compound, symmetry, system, functional, remark, result
antipolar Pbca-ZrO₂ with 6.25% of the host cations replaced by lutetium and 1.56% of the oxygen sites left vacant to compensate, -, "clamped to the polar phase's (001) plane at -2% biaxial strain, in its own lowest orientation, one quasi-random Zr30Lu2O63 cell", PBEsol, not checked against measurements, computed E_gap (counting any defect levels) 3.40 eV
sphalerite (ZnS), -, interstitial sodium atom, DD-RSH-CAM, a lower state may be missing; this method missed its lab check, highest thermodynamically stable charge state 1 e; q_min (lowest stable charge state) 0.00 e
beta-Ga₂O₃, C2/m, "platinum dopant on a gallium site, charge 0, spin 1/2, on the Ga site with 6 O at a mean 2.00 Å, about C1 symmetry, nucleus: Ga with 6 O at 1.94 to 2.06 Å, 3.1 Å from the atom with the most spin", DD-PBE0 on HSE06 geometries, -, net spin within the atom's Voronoi cell -0.001 electrons
ordered Ga₀.₂₅Al₀.₇₅P, P4̄3m, "yttrium dopant on a gallium site, an ordered alloy", HSE06, -, sole stable charge state 0.00 e
gas-phase dissociative electron attachment e⁻ + BCl2(NHtBu) → BCl(NHtBu) + Cl⁻, -, -, CCSD(T)//ωB97X-D3(BJ), not checked against measurements, thermochemical threshold Eth(0 K) 1.56 eV
monoclinic HfO2, P21/c, "Zr on Hf's site next to interstitial Cu, charge 0, spin 1/2, about C1 symmetry, nucleus: Zr with 7 O at 2.10 to 2.32 Å and 1 Cu at 2.55 Å, part of the defect and with the most spin", PBEsol on HSE06 geometries, this charge is never the stable one, net spin within the atom's Voronoi cell 0.204 electrons
galena (PbS), Fm3̄m, interstitial chlorine atom, DD-RSH-CAM, the guest may have taken a host atom's site, "shortest Cl–Pb bond length, q = +1 3.04 angstrom"
"a single Na adatom on bare Ge(100), with buckled dimers (p(2×2))", -, -, transition-state theory on rev-vdW-DF2 with r2SCAN+rVV10's prefactor, "the same calculation in r2SCAN+rVV10 missed its lab check on barriers; it lies within the top layers, so is no ordinary adatom", hopping rate per path in the second easiest direction at 25 °C 1.5e+08 s⁻¹; hopping rate per path in the second easiest direction at 100 °C 9.4e+08 s⁻¹; hopping rate per path in the second easiest direction at 250 °C 7.6e+09 s⁻¹; hopping rate per path in the second easiest direction at 400 °C 2.4e+10 s⁻¹
cubic Y₂O₃, Ia3̄, "lanthanum diffusing interstitially, path: the lowest for long-range travel, charge +3", HSE06, not checked against measurements, "migration barrier 1.92 eV; volume of migration, defined as +∂Em/∂p 7.1 Å3; rate of change of the diffusion barrier with equibiaxial tensile strain in the (001) plane, lowest value over orientations -188 meV/%; rate of change of the diffusion barrier with equibiaxial tensile strain in the (001) plane, highest value over orientations 4 meV/%; smallest signed change in migration barrier per unit tensile strain over all orientations, uniaxial stress along [110] -102 meV/%; max. dE_m/dε over orientations (uniaxial stress ∥ [110], tensile ε > 0) 23 meV/%"
unsupported (111) nanosheet comprising 10 cationic layers of orthorhombic Pca21-Hf₀.₅Zr₀.₅O₂, -, "polar axis c, Hf and Zr in alternate planes, with 1 × (OH⁻ added on the positive face and H⁺ added on the negative face) per 45 Å² cell", one-shot HSE06 on r2SCAN+rVV10 orbitals and geometries, not checked against measurements; sensitive to the arrangement of H, "ΔIP vs. bare film (bulk VBM reference, mean of both surfaces) -0.61 eV"
zinc-blende InP, F-43m, "P on In's site, charge +1, spin 1/2, about C3v symmetry, nucleus: In with 4 P at 2.56 to 2.57 Å, 10.51 Å from the atom with the most spin, mean of 3 alike", HSE06, its structure isn't quite that of the measured centre, net spin within the atom's Voronoi cell 0.003 electrons; PAW-sphere p spin population of the atom 0.002 electrons
Cu(111) clean surface, -, "reaction OH* → O* + H* (ligand's decomposition on a metal; following H2O → OH* + H), 0.88 nm² cell", transition-state theory on RPBE//r2SCAN+rVV10, not checked against measurements, "log10 of the rate coefficient for crossing the barrier, in s⁻¹, at 100 °C -6.8; log10 of the rate coefficient for crossing the barrier, in s⁻¹, at 200 °C -2.6; log10 of the rate coefficient for crossing the barrier, in s⁻¹, at 300 °C 0.1; log10 of the rate coefficient for crossing the barrier, in s⁻¹, at 400 °C 2.0"
isolated Al adatom on Os(0001) at an A step (square microfacet), -, -, r2SCAN+rVV10, -, ΔE(terrace → step foot) -1.452 eV
"bare cubic TaN(100), distorted", -, "surface Ta atom (bonded to 5 N, and to C of the adsorbate; 0.5 Å below the adsorbate-free surface's top heavy atom) beside reacted CH3F (split into CH3 (on Ta) and F (on Ta)), coverage 0.65 per nm²", RPBE ΔSCF on r2SCAN+rVV10 geometries, "its lab check passed, but had no case like this; the thin slab distorts; the surface is metastable, as it has a lower form; the slab is probably too thin, so it may be 0.4 eV off; its calibration, in a metal, may not carry over; other products may be lower", "Ta 4f7/2 BE (vs. EF, one-point calibration to experiment) 23.61 eV"
"aqueous HF₂⁻ cleaving the Si-Si bond of Si(NH₂)₃-SiH₃ (silicon-rich nitride, cluster model)", -, "3 further explicit waters, etchant at 1 mol/L, an alternative to the lowest path found, associative path", PBE0-D3(BJ)/SMD//B3LYP-D4, this method missed its lab check, Gibbs free energy of activation ΔG‡ at 25 °C for the greatest climb from the reactants or any previously reached minimum 75.9 kJ mol⁻¹
low quartz (SiO₂), -, "carbon dopant on an oxygen site paired with an oxygen-site vacancy, net spin 2 μB at charge 0 and 1 μB at charge -1", HSE06, the spin is unsure, "offset ΔQ of the potential energy curve minima for charge states 0 and -1 1.52 amu^½ Å; max. atomic displacement, 0/-1 0.11 angstrom"
a-InGaZnO (In:Ga:Zn = 1:4:1), -, "O atom (neighbours Ga at 1.83 Å (which has 4 O), Ga at 1.87 Å (5 O), Ga at 1.97 Å (6 O)), defect-free, quenched sample 2, 1 eV broadening, energy scale calibrated to ZnO's measured peak", r2SCAN with a full core hole, not checked against measurements; a learned potential made the glass, "O K-edge absorption cross section at the 1st of 4 peaks 1.26 Mb; O K-edge XANES peak height (absolute cross section, 2nd of 4 peaks) 0.71 Mb; peak absorption cross section σ_peak at the oxygen K edge (3rd peak out of 4) 0.82 Mb; O K-edge XAS peak cross-section (peak 4 of 4) 0.40 Mb"
a-InGaZnO (In:Ga:Zn = 3:1:1), -, "O atom (bonded to 2 In, 1 Ga and 1 Zn; 3.22 Å from the defect) at interstitial H (charge +1; as a hydroxyl; nearest metals Ga at 2.4 Å, In at 2.6 Å, Ga at 2.6 Å, In at 2.9 Å and In at 2.9 Å)", r2SCAN, "not checked against measurements; a learned potential made the glass; without the cell's charged background, about 0.2 eV higher per unit of positive charge; with the core hole its sign may differ", "initial-state contribution to the O 1s binding energy shift from the average over O atoms in the defect-free film -0.34 eV; initial-state contribution to the O 1s binding energy shift, referenced to the same atom with no defect present 0.04 eV"
solid Co(tmeda)(C3H9SSi)2 (C3H9SSi has SMILES C[Si](C)(C)[S-]), -, "molecular crystal, space group C2/c, 6 formula units per primitive cell", rev-vdW-DF2, -, ρ 1.242 g/cm³; unique-axis length 14.129 angstrom
Ta₂N, P3̄1m, "vacancy-assisted antimony migration, on Ta's site, paired with a vacancy of Ta", RPBE on r2SCAN geometries, not checked against measurements; activation energies built on it missed their lab check, "migration energy in the (001) plane 4.05 eV; upper-bound activation energy for migration in three dimensions 4.24 eV; highest transition-state energy among the impurity hops, referenced to the ground-state impurity–vacancy complex 3.85 eV"
clean β-Si₃N₄(0001) surface, -, "surface Si atom (bonded to 3 N, and to Cl of the adsorbate; 0.3 Å below the adsorbate-free surface's top heavy atom) beside intact adsorbed Cl2, coverage 0.67 per nm²", r2SCAN ΔSCF on r2SCAN+rVV10 geometries, "its lab check passed, but had no case like this; the surface is metastable, as it has a lower form; at best metastable, as a reacted form is lower", "Si 2p3/2 BE (vs. E_vac of the adsorbate-free surface, one-point calibration to experiment) 107.10 eV; binding energy offset of the silicon 2p3/2 photoemission peak from the substrate's own peak 0.29 eV; initial-state component of the Si 2p3/2 binding energy shift with respect to the substrate line 0.39 eV; final-state component of the Si 2p3/2 CLS (referenced to the substrate line) -0.10 eV"
a-InGaZnO (In:Ga:Zn = 1:3:2), -, "Zn atom (bonded to 5 O; to 4 O without the defect; 3.35 Å from the defect) at an O vacancy holding two H (charge 0; as two H on metals; the missing O was bonded to 2 Ga and 2 Zn; nearest metals Zn at 1.9 Å, Ga at 2.0 Å, Ga at 2.1 Å, Zn at 2.4 Å and Zn at 3.4 Å)", r2SCAN, such values missed their lab check; a learned potential made the glass, C_Q (e²qQ/h) of ⁶⁷Zn -23.6 MHz; asymmetry parameter η of the electric field gradient tensor 0.48
amorphous Ga-Zn mixed oxide with a molar Ga-to-Zn ratio of 2:1, -, "H atom (neighbours Ga at 1.54 Å (which has 3 O); nearest O at 2.80 and 2.87 Å) at interstitial H (charge -1; as H on metal; nearest metals Ga at 1.5 Å, Ga at 3.3 Å, Zn at 3.3 Å, Ga at 3.3 Å and Ga at 3.4 Å)", r2SCAN, "such values missed their lab check, which had only other elements; a learned potential made the glass; usually not the lowest form at this charge; includes a lasting rearrangement of the glass", ²H quadrupole coupling constant C_Q 0.079 MHz; asymmetry parameter η of the electric field gradient tensor 0.03
amorphous In-Zn oxide (In:Zn = 2:1), -, "In atom (with a share of the trapped electrons; neighbours O at 2.08, 2.22, 2.36 and 2.56 Å; nearest metal Zn at 3.11 Å; 2.16 Å from the defect) at interstitial H (charge -1; as a hydroxyl; nearest metals In at 2.2 Å, In at 2.5 Å, Zn at 2.5 Å, In at 2.9 Å and Zn at 3.2 Å)", r2SCAN, "such values missed their lab check, which had only other elements; a learned potential made the glass; it may ionize in a larger cell; metals trap two of the electrons, and in HSE06 such forms are almost never as stable as charge +1", ¹¹⁵In NQCC (C_Q) -332 MHz; asymmetry parameter η of the electric field gradient tensor 0.43